DFT results

crystal; space group; case; functional; remark; result
HfZrO4; Pc; Al on Zr's site next to F on O's site, an ordered alloy, in its lowest form at each charge; r²SCAN; "one charge would lose its carrier to a band; not checked against measurements"; "charge-state transition level (2-/1-) referenced to the VBM 4.64 eV; rate of change with pressure of ET − EV for the (-1/-2) level 17 meV/GPa; ∂(E_CBM − ε(-1/-2))/∂P -4 meV/GPa"
monoclinic ZrO2; P21/c; Al on Zr's site next to Hf on Zr's site, charge 0, spin 1/2, about C1 symmetry, nucleus: O with 3 Zr at 2.05 to 2.20 Å, 2.76 Å from the atom with the most spin; PBEsol on HSE06 geometries; "a lower, rearranged state exists; the sign means little, as η is near 1"; ¹⁷O NQCC 0.98 MHz
HfO2; Pca21; Sc on Hf's site next to Si on Hf's site, charge 0, spin 1/2, about C1 symmetry, nucleus: O with 1 Si at 1.86 Å and 2 Hf at 2.09 to 2.21 Å, 2.28 Å from the atom with the most spin; r2SCAN on HSE06 geometries; "a lower, rearranged state exists; the electron may be partly the host's own"; "¹⁷O NQCC -2.85 MHz; ∫(ρ↑ − ρ↓) dV over the atom's Voronoi cell 0.201 electrons"
am-In2O3; -; "H atom (neighbours In at 1.82 Å (which has 4 O), In at 2.13 Å (5 O), In at 2.44 Å (4 O); nearest O at 2.79 and 2.81 Å) at an O vacancy holding two H (charge +2; as one H on metal and a hydroxyl; the missing O was bonded to 4 In; nearest metals In at 2.0 Å, In at 2.3 Å, In at 2.4 Å, In at 2.9 Å and In at 4.0 Å)"; HSE06 on r2SCAN geometries; "such values missed their lab check, which had only other elements; a learned potential made the glass"; "electric quadrupole coupling constant C_Q of the ²H nucleus 0.042 MHz; asymmetry ηQ of the quadrupole coupling tensor 0.47"
SiFI2* on Si-terminated HfSi(210) (cell axes b < c < a); -; -; optB88-vdW//rev-vdW-DF2; the same calculation in rev-vdW-DF2 missed its lab check; formation energy referenced to gas-phase HF, SiH4, HI and H2 -5.01 eV
adsorbate-free Pt(111); -; reaction Ni(CO)4 → Ni(CO)3* + CO* (dissociative adsorption), surface cell area 1.07 nm²; r2SCAN+rVV10; "this method missed its lab check on barriers; its electronic state is in doubt"; "energy barrier measured from the adsorbed state 0.03 eV; transition state energy with respect to the isolated reactants -3.36 eV; reverse reaction barrier 0.31 eV"
non-crystalline In–Ga–Zn oxide with [In]:[Ga]:[Zn] = 2:1:2; -; "O atom (bonded to 2 Ga and 2 Zn; 3.93 Å from the defect) at an O vacancy with one H 2.3 Å away (charge -1; as H on metal; the missing O was bonded to 2 In and 1 Zn; the metals nearest to the vacant site are In at 1.6 Å, In at 1.8 Å, Zn at 2.3 Å, Zn at 2.8 Å and Zn at 3.3 Å)"; r²SCAN; "not checked against measurements; a learned potential made the glass; metals trap two of the electrons, and in HSE06 such forms are almost never as stable as charge +1; without the cell's charged background, about 0.2 eV higher per unit of positive charge; with the core hole its sign may differ"; "ΔEB(O 1s, initial state) with respect to the pristine-film O average 0.42 eV; initial-state O 1s core-level binding energy shift relative to the same atom in the defect-free structure 0.07 eV"
α-cristobalite SiO2(101) surface with 4.9 single silanol groups per nm²; -; "band of the O-H stretch of weakly hydrogen-bonded OH bonded to Si (the higher in wavenumber of 2 such; 2 modes per cell) at the reacting site before the step O-HfCl3* + glycol → O-HfCl2(OCH2CH2OH)* + HCl (earlier: HfCl4 binds at O-H and loses Cl as HCl), 1.6 nm² supercell"; PBEsol; not checked against measurements; IR band intensity per simulation cell (electric field along the surface normal) 140 km/mol
HCOOH* → HCO* + OH* on ruthenium(0001) with a preadsorbed chd layer of 1.9 molecules per nm²; -; 1.59 nm² cell, chd: 1,3-cyclohexadiene; RPBE//rev-vdW-DF2; -; forward activation barrier from the adsorbed reactant 0.52 eV
NH2/H-terminated AlN(10-10) (one NH2 per surface Al, one H per surface N); -; "etch step *Al + *NH2 + HCl(g) → *Al-Cl + NH3(g) (HCl turning NH2 into NH3; once the site has reacted with 1 HCl), 0.93 nm² supercell"; r2SCAN+rVV10; -; "E_HOMO (slab, before reaction, vs. vacuum) -5.57 eV; E_LUMO − E_vac of the slab before reaction -1.67 eV"
bare Ta(110); -; "surface Ta atom (bonded to 10 Ta, and to 2 C and W of the adsorbate; level with the adsorbate-free surface's top heavy atom; one of 2 alike) beside the adsorbed product of the step W(CO)5* → W(CO)4* + CO* (earlier: W(CO)6 dissociates at its bond to CO), coverage 0.81 per nm²"; r2SCAN on r2SCAN+rVV10 geometries; the product may have lower forms; "Bader atomic charge q(Ta) in the electronic ground state 0.66 e; Bader charge on core-ionised Ta, counting the hole's positive charge -0.12 e; CLS_max − CLS_min for Ta 4f7/2 over like atoms (initial state) 0.34 eV"
reaction Hf(HN(CH3)2)(N(CH3)2)3(NH)* → Hf(N(CH3)2)3(NH)* + HN(CH3)2* on Hf/N-terminated HfN(100); -; -; optB88-vdW//rev-vdW-DF2; this method puts whole depositions too far uphill; reaction energy with each species adsorbed separately -0.45 eV
oxygen vacancy near the interface of (0001)-oriented GaN with HfO2; -; 4.8 Å into the amorphous HfO2 from interface 1, the Ga face, (0001), of GaN against HfO2, total charge +1, reaction: H in the O vacancy → the vacancy + H on a nearby anion; r²SCAN; "one path at one site in one model; a higher saddle may be missing; not checked against measurements"; "energy barrier from the initial state to the transition state 2.76 eV; activation energy of the reverse reaction 0.60 eV"
reaction of H3O⁺(aq) with the SnO2 model cluster SnF3-OSn(OH)3 that hydrolyzes the Sn–O bond; -; microsolvated by 3 additional H2O, c(etchant) = 1 mol/L, bond hydrolysis; LC-ωPBE-D3(BJ)/SMD//B3LYP-D4; "this method missed its lab check; includes the metal's uptake of water; the metal may hold too few waters; forms with a further bridge, which can be much lower, were left out"; "G(reactant complex) − G(separated reactants) at 25 °C -148.2 kJ/mol; relative free energy of the transition state with respect to the separated reactants, Sn-O scission and H transfer at 25 °C -82.7 kJ/mol; free energy of the product complex with respect to the isolated reactants at 25 °C -120.5 kJ/mol"
Ru-Al compound Ru2Al3; I4/mmm; vacancy-assisted molybdenum migration, at an Al lattice site with a paired Al vacancy, rich limits bounded by the pure elements or by spontaneously forming vacancies, no competing compounds included; PBEsol on r2SCAN geometries; "the same calculation in r2SCAN missed its lab check; diffusion in real samples may be far faster"; "diffusion activation energy at the equilibrium vacancy concentration under Ru-rich conditions 2.84 eV; diffusion activation energy at the equilibrium vacancy concentration under Al-rich conditions 3.96 eV"
H loss from adsorbed cyclo[CCHCHCHCH] to give adsorbed cyclo[CCCHCHCH] and adsorbed H on Sc/Si-terminated ScSi(010) (axes ordered c < a < b); -; -; rev-vdW-DF2; not checked against measurements; reaction energy with each species adsorbed separately 0.13 eV
ordered Ga0.5Al0.5Sb; P-4m2; manganese interstitial (Mn_i), alloy with an ordered atomic arrangement; DD-RSH-CAM; "a lower state may be missing; a further charge may be stable; this method missed its lab check"; "highest stable charge state 2 e; lowest stable defect charge state 0.00 e"
interstitial C near the a-HfO2/a-InGaZn4O7 interface; -; 0.4 Å into the amorphous HfO2 from interface 2, bonded to 3 O at charge +4, bonded to 2 O + 1 Zn at charge +2, Fermi level at the VBM of amorphous InGaZn4O7, against graphite; r²SCAN; "one site in one model; not checked against measurements"; defect formation energy in charge state +2 -1.32 eV
the reaction Al(N(CH3)2)F2* → Al(N(CH3)2)F* + F* on Al-terminated Ni2Al3(10-11); -; -; RPBE//rev-vdW-DF2; this method puts whole depositions too far uphill; reaction energy with each species adsorbed separately 0.28 eV
reaction Pt(CH3)3(Cp)* → Pt(CH2)(CH3)2(Cp)* + H* on Si-terminated PtSi(011) (axes b < a < c) precovered with 2.5 H per nm²; -; 1.58 nm² surface supercell; harmonic transition-state theory on r2SCAN+rVV10//rev-vdW-DF2; "the same calculation in rev-vdW-DF2 missed its lab check on clean surfaces' barriers; any barrier to entering the layer is left out; may be too fast, as any rise to the separated fragments isn't counted"; log₁₀ of the reaction probability per gas-surface collision at 300 °C, without blocking by the layer -5.8
bare (010) surface of NiSi (space group Pnma, b < a and b < c); -; "surface Si atom (bonded to 4 Ni and Si, and to Ru of the adsorbate; 0.2 Å above the adsorbate-free surface's top heavy atom; one of 2 alike) beside intact adsorbed RuCp2, at a coverage of 0.89/nm²"; PBEsol ΔSCF on r2SCAN+rVV10 geometries; "its lab check passed, but had no case like this; the thin slab distorts; the surface is metastable, as it has a lower form; partly dissociated, with a bond stretched by over 18%"; "binding energy of the Si 2p3/2 photoemission line (zero at the Fermi level, calibrated using one measured line) 99.36 eV; ΔEB(Si 2p3/2) relative to the substrate line -0.41 eV"
Mg; P63/mmc; cleavage on the (11-20) plane, cut between atomic planes 1.59 Å apart; r²SCAN; -; "normal traction Tn at rigid opening δ = 0.15 Å 3.49 GPa; normal traction Tn at rigid opening δ = 0.3 Å 5.85 GPa; normal traction Tn at rigid opening δ = 0.45 Å 7.35 GPa; normal traction Tn at rigid opening δ = 0.6 Å 8.18 GPa; normal traction Tn at rigid opening δ = 0.8 Å 8.44 GPa; normal traction Tn at rigid opening δ = 1.05 Å 8.06 GPa"
the product complex of the gas-phase ligand exchange Ta(CH3O)5 + Si2H6 → TaH(CH3O)4 + CH3OSiH2SiH3; -; singlet; r2SCAN-D4//ωB97X-D3(BJ); not checked against measurements; relative enthalpy ΔH at 298 K (isolated reactants taken as zero) 4.1 kJ/mol
interstitial H near the interface of amorphous Al2O3 on amorphous Si3N4; -; 1.1 Å into the amorphous Si3N4 from interface 2, bonded to 1 O at charge +1, bonded to 1 Al + 1 Si at charge -1; HSE06; "one site in one model; its depth differs with its charge; this method missed its lab check"; disproportionation energy U_eff for 2 D^q → D^(q+1) + D^(q−1), q = 0 -1.36 eV
SiC; P63mc; Ta_Si at the Si core of the vacancy-type Frank partial dislocation, 4H polytype, b = 1/4[0001], line direction ⟨11-20⟩, fault plane (0001), lowest-energy core found, one defect every 12.3 Å along the line; r²SCAN; -; "nearest-neighbor distance of Ta at the dislocation core, charge state +1 2.05 angstrom; Löwdin atomic charge of Ta at the dislocation core (defect charge state +1) 1.27 e; separation between the most favourable binding site and the centre of the dislocation core in charge state +1 2.0 angstrom; excess Voronoi volume of its most stable site in the clean dislocation core, for charge state +1 13.7 %"
HfO2/SiO2 gate stack on Si(110); -; "O atom (bonded to 1 H at 1.00 Å, 1 Si at 1.70 Å and 1 Hf at 2.26 Å; bonded to the added H; at the SiO2/HfO2 interface nearest the channel's lower face) at interstitial H (charge +1; 0.2 Å into the amorphous SiO2 from the SiO2/HfO2 interface nearest the channel's lower face) in a stack"; PBEsol ΔSCF on HSE06 geometries; "atoms' shifts narrowly missed their lab check; one small model of the interface"; "O 1s core-level shift (CLS) referenced to the same atom in the defect-free cell 1.79 eV; initial-state component of the O 1s CLS vs. the same atom in the defect-free cell 1.22 eV; final-state component of the O 1s CLS vs. the same atom in the defect-free cell 0.57 eV"
reaction SiHCl3* → SiHCl2* + Cl* on Si-terminated MnP-type RhSi(011) (axes b < a < c) precovered with 3.8 CH2CHCH2 per nm²; -; 1.58 nm² surface supercell; rev-vdW-DF2; "this method missed its lab check on clean surfaces' barriers; the layer has a lower arrangement that the search missed; the layer rearranges into a higher form than its reference, and a lower one may exist; any barrier to entering the layer is left out; the saddle is mainly another motion than the bond's breaking; further bonds break past the saddle"; ETS − E(gas-phase reactant) 0.09 eV
cassiterite (SnO2); -; niobium-zinc pair (NbSn–ZnSn), charge +1, spin 1, about C1 symmetry, nucleus: O with 2 Sn at 2.20 to 2.21 Å and 1 Zn at 2.22 Å, 2.88 Å from the atom with the most spin; r2SCAN on HSE06 geometries; in a test radical the isotropic part was over 25% off the all-electron value; "isotropic ¹⁷O HFCC -48.3 MHz; electron–nuclear dipolar coupling constant T for ¹⁷O (A∥ = A_iso + 2T) -59.4 MHz"
amorphous In-Ga oxide (In:Ga = 2:1); -; "Ga atom (bonded to 6 O; 3.41 Å from the defect) at an O vacancy holding one H (charge -1; as H on metal; the missing O was bonded to 2 In and 1 Ga; nearest metals Ga at 1.5 Å, In at 2.0 Å, In at 2.6 Å, In at 3.2 Å and Ga at 3.2 Å)"; r²SCAN; "such values missed their lab check; a learned potential made the glass; it may ionize in a larger cell; metals trap two of the electrons, and in HSE06 such forms are almost never as stable as charge +1; the sign means little, as η is near 1"; "⁷¹Ga NMR quadrupolar coupling parameter C_Q 12.9 MHz; asymmetry ηQ of the quadrupole coupling tensor 0.92"
a free-standing (10-10) film of 3 cation layers cut from α (corundum, R-3c) Ga2O3; -; indexed on a 5.0 × 5.0 × 13.4 Å cell, bare; r2SCAN on r2SCAN+rVV10 geometries; not checked against measurements; parent-crystal energy versus bulk β (C2/m) phase 28.6 meV per cation
clean amorphous Al2O3 with adsorbed O2; -; molecularly adsorbed at 0.90 per nm²; HSE06-D3//r2SCAN+rVV10; "not checked against measurements; one small patch, and a learned potential made the glass"; energy of adsorption, negative when adsorption is favorable -0.15 eV
amorphous Ga-Zn mixed oxide with a molar Ga-to-Zn ratio of 1:2; -; "Zn atom (neighbours O at 1.97, 2.02, 2.03 and 2.10 Å; nearest metal Ga at 2.86 Å; 3.79 Å from the defect) at an O vacancy (charge +2; the missing O was bonded to 1 Ga and 3 Zn; nearest metals Ga at 2.1 Å, Zn at 2.4 Å, Zn at 2.4 Å, Zn at 2.6 Å and Zn at 3.3 Å)"; HSE06 ΔSCF on r2SCAN geometries; "not checked against measurements; a learned potential made the glass; includes a lasting rearrangement of the glass; without the cell's charged background, about 0.2 eV higher per unit of positive charge"; Zn 2p core-level binding energy shift relative to the Zn average in the defect-free film 0.32 eV